At the DFT (r2SCAN) level, Ca3Cu2In7 in R-3m, #166 shows an absorption of a small sphere in water (400 to 700 nm) of 16 μm²/μm³ and an absorption of a small sphere in water (700 to 1350 nm) of 4.1 μm²/μm³.
At the r2SCAN+U level, Sr2CoTiO6 in P4/mmm, #123 shows an absorption of a small sphere in water (400 to 700 nm) of 20 μm²/μm³ and an absorption of a small sphere in water (700 to 1350 nm) of 6.3 μm²/μm³.
At the r2SCAN+rVV10 level, La4BiSb2Se in P2/m, #10 shows an absorption of a small sphere in water (400 to 700 nm) of 11 μm²/μm³ and an absorption of a small sphere in water (700 to 1350 nm) of 3.4 μm²/μm³.
At the DFT (r2SCAN) level, Nb14WSb in Cmmm, #65 shows an absorption of a small sphere in water (400 to 700 nm) of 13 μm²/μm³ and an absorption of a small sphere in water (700 to 1350 nm) of 3.7 μm²/μm³.